First-principles data

CaCuAs₂O₇ (P2₁/c, monoclinic)
functional: HSE06 hybrid DFT
optical permittivity ε_opt: 3.15
index of refraction: 1.78
birefringence δ: 0.076
R (below Eg): 0.078
αe: 14.1 Å³ per formula unit

PBr₇ (Pnma, orthorhombic)
functional: r²SCAN and r²SCAN+rVV10
optical permittivity ε_opt: 4.92
ε_ion: 4.92
index of refraction: 2.22
birefringence δ: 0.335
R (below Eg): 0.143
αe: 34.7 Å³ per formula unit

LaAl₃O₆ (C2/c, monoclinic)
functional: HSE06 hybrid DFT
optical permittivity ε_opt: 2.97
index of refraction: 1.72
birefringence δ: 0.068
R (below Eg): 0.070
αe: 12.3 Å³ per formula unit

Ba2US6 (P42/nmc)
functional: HSE06 hybrid DFT
optical permittivity ε_opt: 7.62
index of refraction: 2.76
birefringence δ: 0.702
R (below Eg): 0.219
αe: 38.3 Å³ per formula unit

MgIrO₄ (Pnc2, orthorhombic)
functional: HSE06 hybrid DFT
optical permittivity ε_opt: 11.7
index of refraction: 3.42
birefringence δ: 1.151
R (below Eg): 0.300
αe: 11.9 Å³ per formula unit

TlBa₂CuHgO₅ (I4mm, tetragonal)
functional: HSE06 hybrid DFT
optical permittivity ε_opt: 6.93
index of refraction: 2.63
birefringence δ: 0.173
R (below Eg): 0.202
αe: 28.0 Å³ per formula unit

InSbSe (Pm, monoclinic)
functional: HSE06 hybrid DFT
optical permittivity ε_opt: 7.60
index of refraction: 2.76
birefringence δ: 0.411
R (below Eg): 0.219
αe: 16.4 Å³ per formula unit

Sn(SO₄)₂·2H₂O (P2₁/c, monoclinic)
functional: r²SCAN and r²SCAN+rVV10
optical permittivity ε_opt: 2.61
ε_ion: 3.57
index of refraction: 1.62
birefringence δ: 0.047
R (below Eg): 0.056
αe: 14.9 Å³ per formula unit

RhV₃O₉ (C2/c, monoclinic)
functional: r2SCAN meta-GGA
optical permittivity ε_opt: 5.97
ε_ion: 4.17
index of refraction: 2.44
birefringence δ: 0.056
R (below Eg): 0.176
αe: 29.2 Å³ per formula unit

LaCrTiO₆ (P3̄1c, trigonal)
functional: HSE06 hybrid DFT
optical permittivity ε_opt: 5.64
index of refraction: 2.38
birefringence δ: 0.367
R (below Eg): 0.166
αe: 16.5 Å³ per formula unit

CaZn₂Ti₂O₇ (Imm2, orthorhombic)
functional: r2SCAN meta-GGA
optical permittivity ε_opt: 4.51
ε_ion: 12.2
index of refraction: 2.12
birefringence δ: 0.186
R (below Eg): 0.129
αe: 18.2 Å³ per formula unit

CaMnTe₂ (P3̄m1, trigonal)
functional: r²SCAN+rVV10 and HSE06
optical permittivity ε_opt: 7.70
ε_ion: 8.66
index of refraction: 2.77
birefringence δ: 0.020
R (below Eg): 0.221
αe: 18.6 Å³ per formula unit

Li2Ca2Si5O13 (P-1)
functional: HSE06 hybrid DFT
optical permittivity ε_opt: 2.51
index of refraction: 1.59
birefringence δ: 0.013
R (below Eg): 0.051
αe: 21.4 Å³ per formula unit

KZnB₃O₆ (P1̄, triclinic)
functional: r2SCAN meta-GGA
optical permittivity ε_opt: 2.47
ε_ion: 2.81
index of refraction: 1.57
birefringence δ: 0.122
R (below Eg): 0.049
αe: 10.6 Å³ per formula unit

Mg4TeSe2S (P-4m2)
functional: r²SCAN and r²SCAN+rVV10
optical permittivity ε_opt: 4.38
ε_ion: 2.45
index of refraction: 2.09
birefringence δ: 0.001
R (below Eg): 0.125
αe: 27.1 Å³ per formula unit

Ba₄Ga₆O₁₂S (I4̄3m, cubic)
functional: HSE06 hybrid DFT
optical permittivity ε_opt: 2.89
index of refraction: 1.70
birefringence δ: 0.000
R (below Eg): 0.067
αe: 42.4 Å³ per formula unit